HSEsol run on Cu2SiSe3 (Imm2, no. 44), at a pressure of 2 GPa (remark: doubtful) finished: calculated bandgap = 0.62 eV
r2SCAN+rVV10 run on BaGaSi (P-6m2) finished: calculated bandgap = 0.00 eV